First-principles data

- (011) Ni2Si surface in Pnma, outer planes as cut: Ni2/Ni2/Ni2/Ni2 at depths of 0.0/0.9/1.2/2.0 Å, axes: 5.0 × 3.7 × 7.0 Å: r²SCAN+rVV10//rev-vdW-DF2 (remark: not checked against measurements) E_surf (at mid-range chemical potentials) 3.74 J/m^2
- 4H-SiC, carbon-on-silicon antisite next to a hydrogen interstitial, Si(k) site, total magnetization 1 μ_B (q = 0) and 0 μ_B (q = -1): DD-r²SCAN (remark: such barriers missed their lab check, and real ones can be far lower) Eb,n (classical, CC diagram, q = 0 before capture) 0.09 eV, Marcus barrier for electron capture in charge state 0 0.00 eV, Marcus-theory energy barrier to hole capture, initial charge -1 1.67 eV
- CCCC* dissociation to 2 C2* on the Al termination of RuAl(100): harmonic transition-state theory on RPBE//rev-vdW-DF2 200 °C forward rate constant, log10(k/s⁻¹) 5.3, 300 °C forward rate constant, log10(k/s⁻¹) 6.7, 400 °C forward rate constant, log10(k/s⁻¹) 7.6, log₁₀(k_−1/s⁻¹), reverse step, per site with θ = 1 for each reacting adsorbate, T = 300 °C 6.8
- atomic Cl adsorbed on Rh(211) precovered with 3.7 Cl per nm², 1.07 nm² cell: rev-vdW-DF2 (remark: this method missed its lab check on clean surfaces) adsorption energy (negative values indicate binding) -3.35 eV, adsorption energy penalty vs. the clean surface (positive = weaker binding) 0.53 eV
- tin-alloyed rutile TiO2 containing 1 Sn in place of Ti per 8 formula units, (001)-oriented film under +2% biaxial strain, space group P1: HSE06 on r²SCAN+rVV10 geometries (remark: not checked against measurements) theoretical electronic band gap 3.59 eV
- Ta at the Σ11 (113)[1-10] STGB in fcc Ir, occupying Ir lattice sites, 2.72 solutes per nm²: r²SCAN + Landauer transport (remark: this method missed its lab check on pure metals' clean boundaries; may not be converged) impurity-induced excess boundary resistance (resistance × area) 0.15 fΩ m², resistance–area product (RA) 0.435 fΩ m², electron reflection coefficient R (mean) 47.0 %, G/A (Landauer) 1.080 ×10¹⁵ S/m²
- *HfBr3 → *HfBr2 + *Br on the Hf/N-terminated HfN(100) facet: r²SCAN+rVV10//rev-vdW-DF2 (remark: this method puts whole depositions too far uphill; the program warned about an electronic state) energy of reaction with all species adsorbed separately -0.13 eV
- free pair of neutral tellurium atoms, lowest-energy state found, ratio of the interatomic potential to the unscreened nuclear repulsion: scalar-relativistic r²SCAN (remark: not checked against measurements) ratio of the interatomic potential to the unscreened nuclear Coulomb repulsion at 1.4 Å 0.00224, ratio of the interatomic potential to the unscreened nuclear Coulomb repulsion at 1.5 Å 0.00162, ratio of the interatomic potential to the unscreened nuclear Coulomb repulsion at 1.6 Å 0.00114, ratio of the interatomic potential to the unscreened nuclear Coulomb repulsion at 1.8 Å 0.000495, ratio of the interatomic potential to the unscreened nuclear Coulomb repulsion at 2 Å 0.000119, ratio of the interatomic potential to the unscreened nuclear Coulomb repulsion at 2.2 Å -8.32e-05
- amorphous oxide with a metal composition of In:Ga:Zn = 5:1:3, In atom (neighbours O at 2.06, 2.15, 2.18 and 2.26 Å; H at 1.94 Å; nearest metal Ga at 2.95 Å; 1.94 Å from the defect) at an O vacancy holding two H (charge 0; as two H on metals; the missing O was bonded to 2 In and 1 Zn; nearest metals In at 2.1 Å, In at 2.1 Å, Zn at 2.2 Å, In at 3.2 Å and Zn at 3.2 Å): HSE06 on r²SCAN geometries (remark: such values missed their lab check, which had only other elements; a learned potential made the glass) nuclear quadrupole interaction constant C_Q(¹¹⁵In) -211 MHz, asymmetry ηQ of the quadrupole coupling tensor 0.73
- gallium zinc oxide (amorphous, 2 Ga per 1 Zn), O atom (neighbours Zn at 1.93 Å (which has 4 O), Ga at 1.96 Å (4 O), Zn at 2.04 Å (4 O), Zn at 2.19 Å (5 O); 3.26 Å from the defect) at an O vacancy (charge +1; the missing O was bonded to 1 Ga and 2 Zn; nearest metals Zn at 1.5 Å, Ga at 2.0 Å, Zn at 2.8 Å, Ga at 3.0 Å and Zn at 3.1 Å): DFT-r2SCAN (remark: not checked against measurements; a learned potential made the glass; this form is never the stable one in HSE06) one-third of the trace of the ¹⁷O hyperfine tensor -33.3 MHz, oxygen-17 principal hyperfine parameter A of smallest magnitude -22.1 MHz, oxygen-17 principal hyperfine parameter A of intermediate magnitude -22.1 MHz, ¹⁷O hyperfine tensor eigenvalue of greatest magnitude -55.7 MHz
- wurtzite-structure AlN containing 4.17 at.% magnesium and 4.17 at.% silicon relative to total cations, relaxed lattice parameters and positions (zero stress), one Al44Mg2Si2N48 SQS, no configurational averaging: DFT-r2SCAN (remark: the same calculation in r2SCAN+rVV10 missed its lab check) optical dielectric constant normal to the c-axis 4.18, optical dielectric constant along the c-axis 4.37
- amorphous Al2O3 with 7.2 F per nm², reaction Al* + F* + Zn(C2H5)2(g) → Al(C2H5)* + ZnF(C2H5)(g) at a top Al atom (originally bonded to 2 O and 2 F), 1.11 nm² cell: ωB97M-V//r²SCAN+rVV10 (remark: not checked against measurements; one patch of a glass that a learned potential made; the surface is metastable, as it has a lower form) reaction energy of the ligand's uptake 0.60 eV
- third transition state in the aqueous cleavage of the Si-H bond of Si(OH)2F-H by OH⁻, 3 further explicit waters, etchant at 1 mol/L, associative path; at this point: H transfer: B3LYP-D4/C-PCM length of the Si–H bond to the leaving group 3.386 Å, imag. freq. (abs. value) 922 cm-1
- NiH⁻ + O dissociation channel of electron attachment to an isolated Ni(O)H molecule: CCSD(T)//ωB97X-D3(BJ) (remark: not checked against measurements; a ground state's spin is unsure) 0 K thermochemical threshold energy 2.56 eV
- hydroxylated monoclinic HfO2(001), with 7.6 bridging OH per nm², reaction O-H* + GaMe3 → O-GaMe2* + CH4 (first ligand exchange), simulation cell of area 1.06 nm²: transition-state theory on RPBE//r²SCAN+rVV10 (remark: r2SCAN+rVV10 missed its lab check on barriers) log10 of the reaction rate per free site (s⁻¹) from the gas phase at 1 Torr and 200 °C -8.1, log10 of the reaction rate per free site (s⁻¹) from the gas phase at 1 Torr and 300 °C -6.7, log10 of the reaction rate per free site (s⁻¹) from the gas phase at 1 Torr and 400 °C -5.7
- (NH2 + H)/AlN(10-10) at full coverage (one NH2 atop each surface Al, one H atop each surface N), band of the rock of CH3 bonded to C (mixed with the rock of CH2 bonded to C and N; the 3rd highest in wavenumber of 3 such; 2 modes per cell) at the reacting site after the step N-H* + Hf(NEtMe)4 → N-Hf(NEtMe)3* + HNEtMe, simulation cell of 0.9 nm²: DFT-PBEsol (remark: not checked against measurements; the product may have lower forms) surface-normal component of the infrared intensity per cell 1.3 km/mol